Calculated properties

1. reaction Ru(CO)5(g) + Al(CH3)3(g) → RuAl(s) + 3/2 C2H6(g) + 5 CO(g): CCSD(T) with measured sublimation enthalpies and rev-vdW-DF2's formation energy of the solid reaction enthalpy at 298 K -0.16 eV
2. In-Zn-O in the amorphous phase (In:Zn at. ratio 1:1), O atom (neighbours Zn at 1.92 Å (which has 4 O), Zn at 2.07 Å (4 O), In at 2.11 Å (5 O), In at 2.43 Å (5 O); 2.37 Å from the defect) at interstitial H (charge -1; as H on metal; nearest metals In at 1.8 Å, In at 1.9 Å, Zn at 2.9 Å, Zn at 3.0 Å and Zn at 3.2 Å): r2SCAN ΔSCF (remark: not checked against measurements; a learned potential made the glass; usually not the lowest form at this charge; without the cell's charged background, about 0.2 eV higher per unit of positive charge) core-electron binding energy shift ΔCEBE of O 1s from the O mean in the defect-free film -0.07 eV
3. nitrogen atom occupying an interstitial hole at the (011) twin grain boundary in MnP-type NiSi, most stable site, one solute atom per 0.66 nm²: DFT (r2SCAN) Q_Bader(N solute) -2.28 e, N solute Voronoi volume 9.9 Å^3
4. intermediate in the gas-phase formation of Ru(CH₂CHCH₂)₂(SiH₂Cl)Cl from Ru(CH₂CHCH₂)₂ and SiH₂Cl₂ via oxidative addition, singlet, with both the old and the new bonds: ωB97M-V//ωB97X-D3(BJ) (remark: not checked against measurements) ΔH_298 with respect to the isolated reactants -145.6 kJ/mol
5. Sr and Si co-doped wurtzite AlN (4.17% and 4.17% of cation sites, respectively), stress-free, one quasi-random Al44Sr2Si2N48 cell, uniform polarization reversal through the layered hexagonal structure: DFT (r2SCAN) (remark: not checked against measurements) barrier height for polarization switching 296.6 meV per formula unit, energy of the polarization-reversed state with respect to the starting state, for a fixed dopant arrangement 4.3 meV per formula unit, switched charge density along c divided by two (Ps) 132.7 μC/cm²
6. O at an interstitial site in amorphous Ga-Zn oxide (Ga:Zn = 1:1 at. ratio), at a site where it rests at charge 0 as a peroxide ion, with O bonded to Ga at 1.92 Å, Ga at 1.93 Å, and O bonded to Zn at 2.04 Å, Zn at 2.13 Å, Fermi level at the conduction band minimum, against ½O2: DFT (r2SCAN) (remark: a learned potential made the glass; not checked against measurements, and a related check on crystals missed; a single hole may be bound too weakly; one site in one model; may include the glass's own relaxation; a lower form of another sort isn't counted; the holes would rather be in the valence band) E^f (q = -1) 0.05 eV
7. acetic acid adsorbed on AlN(0001), with three F for every four top Al atoms, coverage 1.00 per nm², intact: RPBE-D3//r2SCAN+rVV10 (remark: not checked against measurements; the slab has an unscreened polarization field; a bond of the surface opens) E_ads (negative for stable adsorption) -2.59 eV
8. Cu_6/CH₃–Si(111) (one CH₃ on each top-layer Si atom), lowest form found, unreacted with the surface: rev-vdW-DF2 (remark: the same calculation in r2SCAN+rVV10 missed its lab check; includes a change of depth between the clusters; rests on an intact structure that is metastable against reacting with the surface) splitting energy into 3-atom + 3-atom adsorbed clusters 0.82 eV
9. Si₃H₈(ads) → SiH₃SiHSiH₃(ads) + H(ads) on NbSi₂(10-12) (Si termination, Si precoverage 13.7 nm⁻²), 1.53 nm² cell: r2SCAN+rVV10//rev-vdW-DF2 (remark: not checked against measurements; the layer has a lower arrangement that the search missed) reaction energy E_rxn, non-interacting separate adsorbates -1.18 eV
10. zinc-blende ZnS, interstitial oxygen atom (Oᵢ): r2SCAN with HSE06 band edges (remark: a lower state may be missing; the host's gap may be too narrow) transition level ε(+/0) measured from the VBM 0.50 eV, transition level ε(+/0) measured down from the CBM 2.88 eV, transition level ε(0/2−) measured from the VBM 2.23 eV, transition level ε(0/2−) measured down from the CBM 1.14 eV
11. a 4-layer stack of GaSe in AbbA BaaB AbbA BaaB stacking, sites lettered from the bottom, anions in capitals: HSE06-D3(BJ) on r2SCAN+rVV10 geometries (remark: not checked against measurements) Δφ (electrostatic potential in vacuum, above minus below) 0.0 mV, OOP 2D polarization (positive when pointing up) 0.000 pC/m
12. breaking of the Ge-Si bond in a cluster model of SiGe, Ge(SiH₃)(OH)₂-SiH₃, on reaction with HF in the aqueous phase, 4 further explicit waters, etchant at 1 mol/L, direct path with no adduct: ωB97M-V/C-PCM//B3LYP-D4 (remark: this method missed its lab check; ωB97M-V's barriers for Ge and SiGe are far above those from measured etch rates) Gibbs free energy of activation ΔG‡ at 25 °C for the greatest climb from the reactants or any previously reached minimum 155.0 kJ/mol, log10 of the Eyring rate constant per bond (s⁻¹) at 25 °C and 1 M etchant -14.4